Computed values

Q: What does r²SCAN give for ScNbO4 (110) (C2/m) (t_film = 11.1 Å)?
A: The valence band maximum below the vacuum level is 7.26 eV.

Task: estimate the HISS result for the (100) surface of Ag2GaBS4 (I-4) (8.2 Å film).
Answer: valence band maximum below the vacuum level 6.78 eV

Task: estimate the r2SCAN+rVV10 result for PbSnSTe (010) (Cm) (t_film = 4.3 Å).
Answer: valence band maximum below the vacuum level 4.90 eV

Q: What does SCAN give for NaIrS2 (10-10) (P-3m1) (t_film = 15.7 Å)?
A: The valence band maximum below the vacuum level is 4.71 eV.

Task: estimate the HSE06 result for a neutral iodine-on-bromine antisite in a sheet of Bi2O2BrI (24 atoms/cell) (remark: doubtful).
Answer: valence band maximum below the vacuum level 6.99 eV

Q: What does BLYP+D3 give for HgZn2Se2Te (11-20) (P3m1) (t_film = 6.3 Å)?
A: The valence band maximum below the vacuum level is 5.23 eV.

Task: estimate the HISS+SOC result for the (110) surface of BaScCuTe3 (P21/m) (7.6 Å film).
Answer: valence band maximum below the vacuum level 4.64 eV

Q: What does HSE06 give for Mg3N2 (10-10) (P6_3/mmc) (t_film = 6.0 Å)?
A: The valence band maximum below the vacuum level is 3.92 eV.

Q: What does HSE03 give for a 2D sheet of ZnIn2Se4 (remark: doubtful)?
A: The valence band maximum below the vacuum level is 6.76 eV.

Q: What does PBEsol give for SrBeAsH (11-20) (P3m1) (t_film = 9.9 Å)?
A: The valence band maximum below the vacuum level is 4.14 eV.

Q: What does rVV10 give for a 2D sheet of SnSSe (C2/c) (thickness 1 layer)?
A: The valence band maximum below the vacuum level is 6.42 eV.

Task: estimate the HSEsol result for a 2D sheet of InGeTe3 (R-3) (2 ML).
Answer: valence band maximum below the vacuum level 5.71 eV